compound  case  method  remark  result
a-Si₃N₄ surface bearing 4.3 NH₂ groups and 4.3 NH groups per nm²  reaction C6H5S* + H2O → PhSH + OH* at a full inhibitor layer of benzenethiol (bound by PhSH + NH2* → C6H5S* + NH3; 3.4 per nm²), cell footprint 1.16 nm², gas pressure set to 10 Pa  transition-state theory on r²SCAN+rVV10  this method missed its lab check on layers' densities and losses; its edge-sharing tetrahedra may be unusually reactive; one patch of a glass that a learned potential made; the loss may only thin the layer; the slab has a lower form  base-10 logarithm of the per-site net rate in s⁻¹ at 150 °C, assuming no competing reactions -9.2; base-10 logarithm of the per-site net rate in s⁻¹ at 250 °C, assuming no competing reactions -7.3; base-10 logarithm of the per-site net rate in s⁻¹ at 350 °C, assuming no competing reactions -6.0; base-10 logarithm of the per-site net rate in s⁻¹ at 450 °C, assuming no competing reactions -5.0
dried a-SiO₂ with strained, exposed Si sites and 1.4 free OH/nm²  reaction O-H* + GeH4 → O-GeH3* + H2, cell footprint 1.45 nm², gas pressure set to 10 Pa  transition-state theory on rev-vdW-DF2//r²SCAN+rVV10  this method missed its lab check on sticking probabilities; one patch of a glass that a learned potential made; the slab has a lower form; with estimated vibrations  base-10 logarithm of the per-site net rate in s⁻¹ at 150 °C, assuming no competing reactions -17.2; base-10 logarithm of the per-site net rate in s⁻¹ at 250 °C, assuming no competing reactions -13.7; base-10 logarithm of the per-site net rate in s⁻¹ at 350 °C, assuming no competing reactions -11.3; base-10 logarithm of the per-site net rate in s⁻¹ at 450 °C, assuming no competing reactions -9.6
amorphous Al2O3 with 7.2 OH per nm²  reaction Mo(C6H6)2 → Mo(C6H6)* + C6H6 at a full inhibitor layer of acetylacetone (enol) (bound by Hacac + OH* → C5H7O2* + H2O; 3.6 per nm²), 1.11 nm² cell, gas at 10 Pa  transition-state theory on HSE06-D3(BJ)//r²SCAN+rVV10  not checked against measurements; a higher saddle may lie on the way; a structure isn't fully relaxed; from a constrained structure, not a true saddle; one patch of a glass that a learned potential made; the slab has a lower form; with estimated vibrations  base-10 logarithm of the per-site net rate in s⁻¹ at 150 °C, assuming no competing reactions -52.3; base-10 logarithm of the per-site net rate in s⁻¹ at 250 °C, assuming no competing reactions -42.1; base-10 logarithm of the per-site net rate in s⁻¹ at 350 °C, assuming no competing reactions -35.2
clean (110) facet of Mo  reaction [C4H10O3P]* + Ru(tmm)(CO)3 → [C4H10O3P]Ru(tmm)(CO)2* + CO (Ru(tmm)(CO)3 = tricarbonyl(trimethylenemethane)ruthenium) at a full inhibitor layer of butylphosphonic acid (bound by BuPO3H2 → PC4H10O3* + ½ H2; 5.9 per nm²), less one molecule per cell,, cell footprint 1.54 nm², gas pressure set to 10 Pa  transition-state theory on r²SCAN+rVV10  not checked against measurements; from a constrained structure, not a true saddle; the final products' energy is unknown; the reference layer relaxed to a lower form; with estimated vibrations  base-10 logarithm of the per-site net rate in s⁻¹ at 150 °C, assuming no competing reactions -59.4; base-10 logarithm of the per-site net rate in s⁻¹ at 250 °C, assuming no competing reactions -48.6; base-10 logarithm of the per-site net rate in s⁻¹ at 350 °C, assuming no competing reactions -41.2
clean (0001) facet of Ru  reaction RuCp2 → C10H9Ru* + H* (by C-H scission; RuCp2 = bis(cyclopentadienyl)ruthenium) at a full inhibitor layer of ethanol (bound by EtOH → C2H5O* + ½ H2; 5.7 per nm²), less one molecule per cell,, cell footprint 1.57 nm², gas pressure set to 10 Pa  transition-state theory on optB88-vdW//r²SCAN+rVV10  not checked against measurements; assumes that the H is carried off; from a constrained structure, not a true saddle; the inhibitors move aside, over an unknown barrier; the top may be a constrained point on the way into the layer; with estimated vibrations  base-10 logarithm of the per-site net rate in s⁻¹ at 150 °C, assuming no competing reactions 1.9; base-10 logarithm of the per-site net rate in s⁻¹ at 250 °C, assuming no competing reactions 1.4; base-10 logarithm of the per-site net rate in s⁻¹ at 350 °C, assuming no competing reactions 1.1
aminated monoclinic HfO₂(001) surface with 3.8 NH₂ and 3.8 OH groups per nm² (all in bridging sites)  reaction NH2* + BuSH → SBu* + NH3 (BuSH = butanethiol), cell footprint 1.06 nm², gas pressure set to 10 Pa  transition-state theory on HSE06-D3(BJ)//r²SCAN+rVV10  r2SCAN+rVV10 missed its lab check on sticking probabilities; the slab has a lower form  base-10 logarithm of the per-site net rate in s⁻¹ at 150 °C, assuming no competing reactions 3.9; base-10 logarithm of the per-site net rate in s⁻¹ at 250 °C, assuming no competing reactions 3.0; base-10 logarithm of the per-site net rate in s⁻¹ at 350 °C, assuming no competing reactions 2.4; base-10 logarithm of the per-site net rate in s⁻¹ at 450 °C, assuming no competing reactions 1.9
clean (111) facet of Pt  reaction C5H14NSi* + H2O → SiMe3(NMe2) + OH* at a full inhibitor layer of (dimethylamino)trimethylsilane (bound by SiMe3(NMe2) → SiC5H14N* + ½ H2; 1.8 per nm²), cell footprint 1.67 nm², gas pressure set to 10 Pa  transition-state theory on rev-vdW-DF2//r²SCAN+rVV10  r2SCAN+rVV10 missed its lab check on layers' densities and losses; the loss may only thin the layer  base-10 logarithm of the per-site net rate in s⁻¹ at 150 °C, assuming no competing reactions -12.1; base-10 logarithm of the per-site net rate in s⁻¹ at 250 °C, assuming no competing reactions -9.7; base-10 logarithm of the per-site net rate in s⁻¹ at 350 °C, assuming no competing reactions -8.0; base-10 logarithm of the per-site net rate in s⁻¹ at 450 °C, assuming no competing reactions -6.8
TiN(111) covered by a complete O layer continuing the N sublattice, with H on one third of the O atoms  reaction O-H* + Hf(NMe2)4 → O-Hf(NMe2)3* + HNMe2 (Hf(NMe2)4 = tetrakis(dimethylamido)hafnium) at a full inhibitor layer of trimethoxy(propyl)silane (bound by Si(nPr)(OMe)3 + H* → SiC5H13O2* + CH4O; 1.8 per nm²), cell footprint 1.62 nm², gas pressure set to 10 Pa  transition-state theory on optB88-vdW//r²SCAN+rVV10  not checked against measurements; a surface atom is drawn up, over an unknown barrier; an unconfirmed saddle; the separated products may be too high; with estimated vibrations  base-10 logarithm of the per-site net rate in s⁻¹ at 150 °C, assuming no competing reactions -22.9; base-10 logarithm of the per-site net rate in s⁻¹ at 250 °C, assuming no competing reactions -19.5; base-10 logarithm of the per-site net rate in s⁻¹ at 350 °C, assuming no competing reactions -17.2
clean C54-TiSi₂(001)  reaction Hf(NMe2)4 → C8H23HfN4* + H* (by C-H scission; Hf(NMe2)4 = tetrakis(dimethylamido)hafnium) at a full inhibitor layer of butanal (bound by butanal → C4H7O* + H*; 3.8 per nm²), cell footprint 1.57 nm², gas pressure set to 10 Pa  transition-state theory on optB88-vdW//r²SCAN+rVV10  not checked against measurements; a product has no bond to the surface, and might desorb; an unconfirmed saddle; assumes that the H is carried off; the inhibitors move aside, over an unknown barrier; the slab has a lower form; with estimated vibrations  base-10 logarithm of the per-site net rate in s⁻¹ at 150 °C, assuming no competing reactions -4.7; base-10 logarithm of the per-site net rate in s⁻¹ at 250 °C, assuming no competing reactions -5.1; base-10 logarithm of the per-site net rate in s⁻¹ at 350 °C, assuming no competing reactions -5.5
amorphous MoO₃ slab with a surface OH density of 4.1 per nm², modeling the native oxide on molybdenum  reaction O-H* + MoF6 → O-MoF5* + HF, cell footprint 1.46 nm², gas pressure set to 10 Pa  transition-state theory on ωB97M-V//r²SCAN+rVV10  r2SCAN+rVV10 missed its lab check on sticking probabilities; a higher saddle may lie on the way; an unconfirmed saddle; an upper limit; from a constrained structure, not a true saddle; one patch of a glass that a learned potential made  base-10 logarithm of the per-site net rate in s⁻¹ at 150 °C, assuming no competing reactions -9.4; base-10 logarithm of the per-site net rate in s⁻¹ at 250 °C, assuming no competing reactions -7.6; base-10 logarithm of the per-site net rate in s⁻¹ at 350 °C, assuming no competing reactions -6.4; base-10 logarithm of the per-site net rate in s⁻¹ at 450 °C, assuming no competing reactions -5.4
clean (111) facet of Cu  reaction Hf(MeCp)2Me(OMe) → Hf(MeCp)2(OMe)* + Me* (Hf(MeCp)2Me(OMe) = methoxo(methyl)bis(methylcyclopentadienyl)hafnium) at a full inhibitor layer of acetic acid (bound by AcOH → C2H3O2* + ½ H2; 6.7 per nm²), less one molecule per cell,, cell footprint 1.48 nm², gas pressure set to 10 Pa  transition-state theory on optB88-vdW//r²SCAN+rVV10  not checked against measurements; a product has no bond to the surface, and might desorb; an unconfirmed saddle; the inhibitors move aside, over an unknown barrier; the product can fall back, so it assumes a further step that takes 1 s; with estimated vibrations  base-10 logarithm of the per-site net rate in s⁻¹ at 150 °C, assuming no competing reactions -20.2; base-10 logarithm of the per-site net rate in s⁻¹ at 250 °C, assuming no competing reactions -19.3; base-10 logarithm of the per-site net rate in s⁻¹ at 350 °C, assuming no competing reactions -18.6
amorphous Ta₂O₅ surface bearing 4.7 OH groups per nm²  reaction O-H* + Hf(NMe2)4 → O-Hf(NMe2)3* + HNMe2 (Hf(NMe2)4 = tetrakis(dimethylamido)hafnium) at a full inhibitor layer of acetylacetone (enol) (bound by Hacac + OH* → C5H7O2* + H2O; 3.1 per nm²), less one molecule per cell,, cell footprint 1.27 nm², gas pressure set to 10 Pa  transition-state theory on HSE06-D3(BJ)//r²SCAN+rVV10  not checked against measurements; one patch of a glass that a learned potential made; other bonds change too; the slab has a lower form; with estimated vibrations  base-10 logarithm of the per-site net rate in s⁻¹ at 150 °C, assuming no competing reactions 4.1; base-10 logarithm of the per-site net rate in s⁻¹ at 250 °C, assuming no competing reactions 4.1; base-10 logarithm of the per-site net rate in s⁻¹ at 350 °C, assuming no competing reactions 4.0
bare W(110)  reaction Hf(NEtMe)4 → Hf(NEtMe)3* + NEtMe* (Hf(NEtMe)4 = tetrakis(ethylmethylamido)hafnium) at a full inhibitor layer of acetylacetone (enol) (bound by Hacac → C5H7O2* + ½ H2; 2.7 per nm²), 1.48 nm² cell, gas at 10 Pa  transition-state theory on optB88-vdW//r²SCAN+rVV10  not checked against measurements; from a constrained structure, not a true saddle; the final products' energy is unknown; with estimated vibrations  base-10 logarithm of the per-site net rate in s⁻¹ at 150 °C, assuming no competing reactions -69.9; base-10 logarithm of the per-site net rate in s⁻¹ at 250 °C, assuming no competing reactions -57.9; base-10 logarithm of the per-site net rate in s⁻¹ at 350 °C, assuming no competing reactions -49.7
amorphous TiO₂ surface bearing 4.1 OH groups per nm²  reaction SiMe3(NMe2) → SiMe3* + NMe2* (SiMe3(NMe2) = (dimethylamino)trimethylsilane), cell footprint 1.46 nm², gas pressure set to 10 Pa  transition-state theory on r²SCAN+rVV10  this method missed its lab check on sticking probabilities; one patch of a glass that a learned potential made; the product can fall back, so it assumes a further step that takes 1 s; with estimated vibrations  base-10 logarithm of the per-site net rate in s⁻¹ at 150 °C, assuming no competing reactions -1.2; base-10 logarithm of the per-site net rate in s⁻¹ at 250 °C, assuming no competing reactions -3.7; base-10 logarithm of the per-site net rate in s⁻¹ at 350 °C, assuming no competing reactions -5.4; base-10 logarithm of the per-site net rate in s⁻¹ at 450 °C, assuming no competing reactions -6.7
clean (110) facet of Ta  reaction aniline → NHPh* + H* (by N-H scission), cell footprint 1.23 nm², gas pressure set to 10 Pa  transition-state theory on r²SCAN+rVV10  this method missed its lab check on sticking probabilities; with estimated vibrations  base-10 logarithm of the per-site net rate in s⁻¹ at 150 °C, assuming no competing reactions 4.4; base-10 logarithm of the per-site net rate in s⁻¹ at 250 °C, assuming no competing reactions 4.4; base-10 logarithm of the per-site net rate in s⁻¹ at 350 °C, assuming no competing reactions 4.3; base-10 logarithm of the per-site net rate in s⁻¹ at 450 °C, assuming no competing reactions 4.3
OH-terminated a-WO₃ (4.1 OH/nm²) as a model for tungsten native oxide  reaction C4H9S* + H2 → BuSH + H* at a full inhibitor layer of butanethiol (bound by BuSH + OH* → C4H9S* + H2O; 4.1 per nm²), cell footprint 1.46 nm², gas pressure set to 10 Pa  transition-state theory on optB88-vdW//r²SCAN+rVV10  r2SCAN+rVV10 missed its lab check on layers' densities and losses; one patch of a glass that a learned potential made; the loss may only thin the layer  base-10 logarithm of the per-site net rate in s⁻¹ at 150 °C, assuming no competing reactions -15.5; base-10 logarithm of the per-site net rate in s⁻¹ at 250 °C, assuming no competing reactions -12.1; base-10 logarithm of the per-site net rate in s⁻¹ at 350 °C, assuming no competing reactions -9.7; base-10 logarithm of the per-site net rate in s⁻¹ at 450 °C, assuming no competing reactions -8.1